When arsenic substituting for tellurium in NaAu₃TiTe₄ (space group P4̄3m) (1 out of 16) is calculated with r²SCAN, the a is 6.462 angstrom, the average nearest-neighbor distance at the 5-coordinate dopant site is 2.554 angstrom and the per-atom volume change ΔV/V_0 is -1.059 %.
When the Ti₂RuAu (110) surface (space group P4/mmm) (d_slab = 6.4 Å) is calculated with BEEF-vdW (remark: doubtful: it includes the strain energy of another functional's geometry), the E_surf is 1.66 J/m2.
When Ba₃Fe₂SnO₉ (space group P4/mmm) is calculated with PBEsol+DMFT, the maximum PM-phase persistent d-shell moment is 3.848 μB and the largest instantaneous d-shell magnetic moment is 3.998 μB.
When Li₂UBr₆ (space group C2/m) is calculated with PBEsol (remark: doubtful: the gap is so narrow that the bands may be crossed or inverted), the calculated energy gap is 0.09 eV.
We ran HSE06 on the Ti₂ZnAl (110) surface (space group P4/mmm) (d_slab = 9.9 Å) and found that its electron work function is 4.05 eV.
When Mg₂CdHgTeSe₃ (space group P1) is calculated with PBEsol, the direction-averaged hole mass m_h (harmonic mean) is 0.262 m_0, the G_VRH is 14.14 GPa, the Young's modulus (Voigt–Reuss–Hill average) is 38.49 GPa, the Γ-point frequency of the computational cell's topmost phonon branch is 284.0 cm-1, the alloy formation enthalpy from the I4̄ parent compounds Mg₂CdHgTe₄ and Mg₂CdHgSe₄ is 6.528 meV atom⁻¹ and the Poisson's ratio ν_H in the Hill approximation is 0.361.
When BaSc₄Al₅ (space group P4/mmm) is calculated with r²SCAN, the a is 3.489 angstrom, the lattice constant c is 17.82 angstrom, the ρ is 3.461 g cm⁻³, the avg. NN distance r_NN is 2.983 angstrom and the closest atom–atom distance is 2.898 angstrom.
We ran HSE06 on MgSc6SnN8 (space group P-42m) and found that its calculated widest DOS gap near the Fermi level E_F is 3.029 eV and its calculated energy of the lowest unoccupied state relative to the highest occupied state is 3.029 eV.
When arsenic substituting for nickel (site 2 of 3) in Ba₆Ni₅O₁₅ (space group R32) (1 out of 5) is calculated with SCAN+rVV10, the total spin magnetic moment of the cell is 3 μB and the highest spin magnetic moment among all atomic sites is 1.624 μB.
When the CrRh₂ (001) surface (space group I4₁/amd) (d_slab = 11.3 Å) is calculated with r²SCAN (remark: doubtful: it includes the strain energy of another functional's geometry), the E_surf is 2.42 J/m2.
We ran r²SCAN on Nb₂Ir₉Rh (space group P4/mmm) and found that its electronic DOS in a window of about ±0.4 eV centered on the Fermi energy is 0.755 states/eV per atom.
We ran PET-OMat-S (machine-learned potential) on TaCo₆Si₆ (space group P6/mmm) (remark: without LO-TO splitting) and found that its highest phonon wavenumber at q = 0 (without LO–TO splitting) is 485 cm-1.
We ran PBEsol on calcium substituting for nickel in L12 Ni₃Sn (doped with 8.33% calcium) and found that its electronic DOS in a window of about ±0.4 eV centered on the Fermi energy is 0.684 states/eV per atom.
When palladium substituting for gold (site 1 of 2) in AuIn₂ (space group P31m) (1 out of 9) is calculated with HSE06 (remark: doubtful: it includes the strain energy of another functional's geometry), the substitution energy is -0.95 eV.
We ran PBEsol+DMFT on ordered inverse spinel Mg₂TiO₄ and found that its maximum PM-phase persistent d-shell moment is 0.000 μB and its largest instantaneous d-shell magnetic moment is 1.158 μB.
We ran PBEsol on the Ti₂MoMn₃ (110) surface (space group P4/mmm) (d_slab = 8.3 Å) and found that its magnetic moment per atom is 0.36 μB per atom.
When the Hf₆In₂N (0001) surface (space group P3̄m1) (d_slab = 5.1 Å) is calculated with r²SCAN+SOC, the electronic DOS in a window of about ±0.2 eV centered on the Fermi energy is 1.080 states/eV per atom.
When the (010) surface of SrHN (space group Pnma) (7.8 Å film) is calculated with HSE12 (remark: doubtful: it includes the strain energy of another functional's geometry), the E_surf is 0.69 J/m2.
When a neutral native nitrogen interstitial in Hf₄TiCN₄ (space group I4/m) (vs. pure elements, 30 atoms/cell) is calculated with r²SCAN+SOC (remark: doubtful: it includes the strain energy of another functional's geometry), the E_form is 2.86 eV.
We ran PBEsol+DMFT on Ni₆Cu₇Al (space group Amm2) and found that its maximum PM-phase persistent d-shell moment is 0.269 μB and its largest instantaneous d-shell magnetic moment is 1.018 μB.
When the BeZnTe₂ (112̄0) surface (space group P3m1) (d_slab = 6.2 Å) is calculated with r²SCAN+rVV10, the conduction band minimum below the vacuum level is 3.65 eV.
We ran PBEsol on LaZrAs (space group P4/nmm) (remark: without LO-TO splitting) and found that its highest phonon wavenumber at q = 0 (without LO–TO splitting) is 250 cm-1.
When Pt substituting for Ni in HfNi2Si2 (space group I4/mmm) (1 in 10) is calculated with SCAN (remark: doubtful: it includes the strain energy of another functional's geometry), the substitution energy is -0.42 eV.
We ran PBEsol on HfTa₂Nb₂ (space group R3̄m) and found that its cell volume per atom is 18.2 Å³ per atom.
We ran PBEsol on the BaSc₂S₃ (112̄0) surface (space group P3̄m1) (d_slab = 3.8 Å) and found that its electronic DOS in a window of about ±0.2 eV centered on the Fermi energy is 0.610 states/eV per atom.
Experiment gives BaTiO3 (phase not stated) an electron mass of 10 m_e (smallest effective mass, slightly oxygen-deficient). We ran LDA on rhombohedral BaTiO₃ and found that its conduction-band effective mass is 0.71 m_0.
When TaMo₃Se₂S₄Te₂ (space group Cm) is calculated with vdW-DF3-opt1, the electronic DOS in a window of about ±0.4 eV centered on the Fermi energy is 0.311 states/eV per atom.
We ran r²SCAN+D3(BJ) on Zr2SeS3 (space group Pm) and found that its a is 5.949 angstrom, its cell parameter along the b axis is 3.699 angstrom, its lattice constant c is 6.405 angstrom, its ρ is 4.213 g cm⁻³, its avg. NN distance r_NN is 2.580 angstrom and its mean S–neighbor distance (3 nearest neighbors) is 2.563 angstrom.
When a neutral cobalt vacancy in YbCoIn₅ (space group P4/mmm) (28-site supercell) is calculated with r²SCAN (remark: doubtful: the average over energy may be far from the value at the Fermi level itself, and can even change the other way), the electronic DOS in a window of about ±0.4 eV centered on the Fermi energy is 1.395 states/eV per atom.
We ran r²SCAN on the Y₂ScN₃ (112̄0) surface (space group P3̄m1) (d_slab = 5.0 Å) and found that its E_surf is 2.77 J/m2.
We ran OFR2 on neutral oxygen in an interstitial position in WGeSi (space group I4mm) (36-site supercell) and found that its electronic DOS in a window of about ±0.4 eV centered on the Fermi energy is 0.211 states/eV per atom.
When YLuNi₂In₄ (space group Amm2) is calculated with HSE06, the calculated energy gap is 0.00 eV.